{"formula": "rock salt CsF", "sg": "Fm-3m", "case": "(110) face, 8.4 Å slab", "xc": "DFT (PBEsol)", "ionization energy [eV]": 5.22}
{"formula": "SnSi₂Ge₃", "sg": "I-4m2", "case": "(100) face, hydrogen-terminated film, 8.1 Å thick", "xc": "DFT (PBE)", "remark": "doubtful: it includes the strain energy of another functional's geometry", "surface energy relative to the bulk and H2 molecules [J/m²]": 0.150}
{"formula": "CaSi₂", "case": "(11-20)-oriented slab, t ≈ 10 Å, outermost Ca atoms replaced with Sr", "xc": "DFT (PBE)", "density of states within about 0.2 eV of the Fermi level [states/eV per atom]": 0.240}
{"formula": "cubic Ag₂O", "sg": "Pn-3m", "case": "(111) face, 5.4 Å slab", "xc": "revPBE", "electron affinity [eV]": 4.57}